DFT results

Hf2S3Se3 (Pm) by r2SCAN+D4 => density 6.50 g/cm³, energy above competing phases 14 meV/atom